Computed values

Calculations on rock-salt FK (0 0 1) (8.1 Å film) with GGA-PBE yield a specific surface energy of 0.2 J/m2.
Calculations on CdLiPtSn (1 1 0) (F-43m, No. 216) (9.2 Å film) with WC (remark: doubtful: it includes the strain energy of another functional's geometry) yield a specific surface energy of 0.8 J/m2.
With GGA-PBEsol, we obtain for MoN2Ti (10-10) (P-3m1, No. 164) (9.8 Å film) a specific surface energy of 2.2 J/m2.
With GGA-PBEsol, we obtain for the (0 1 0) surface plane of sinoite (N2OSi2) (11.1 Å film) (remark: doubtful: it includes the strain energy of another functional's geometry) a specific surface energy of 2.2 J/m2.